Q: What does PET-OMat-S (machine-learned potential) give for GaAlNAs (space group R3m)?
A: The E_form is -0.26 eV atom⁻¹.

Q: What does r2SCAN+D3(BJ) give for orthorhombic BiIr₂NbS₈ (space group Pmn2₁)?
A: The E_form is -0.66 eV atom⁻¹.

Task: estimate the MS2 result for tetragonal Rb₂CsScF₆ (space group I4/m) (remark: doubtful: it includes the strain energy of another functional's geometry).
Answer: E_form -3.22 eV atom⁻¹

Q: What does PBE give for L10 CoPt (space group P4/mmm) (spins ferromagnetic) (remark: doubtful: it includes the strain energy of another functional's geometry)?
A: The E_form is -0.06 eV atom⁻¹.

Q: What does PBEsol give for AuPb2Sn2 (space group Ccc2)?
A: The E_form is -0.07 eV atom⁻¹.

Q: What does PBE give for SmCoGa4 (space group Cmcm)?
A: The E_form is -0.50 eV atom⁻¹.

Task: estimate the LDA result for ScBP2 (space group P3m1) (remark: doubtful: it includes the strain energy of another functional's geometry).
Answer: E_form -0.49 eV atom⁻¹

Task: estimate the PBEsol result for hexagonal WBiI (space group P-6m2) (remark: doubtful: it includes the strain energy of another functional's geometry).
Answer: E_form 0.51 eV atom⁻¹

Task: estimate the PBEsol result for Ta2As3 (space group Pnma).
Answer: E_form -0.33 eV atom⁻¹

Q: What does PBE+U give for tetragonal Rb₂CaMnF₆ (space group P4/mmm)?
A: The E_form is -3.38 eV atom⁻¹.

Q: What does PBEsol give for rhombohedral Sc₂Pt₈GaSb (space group R3m)?
A: The E_form is -0.59 eV atom⁻¹.

Q: What does PBE+U give for orthorhombic AgCrSiO₄ (space group Pnma)?
A: The E_form is -2.16 eV atom⁻¹.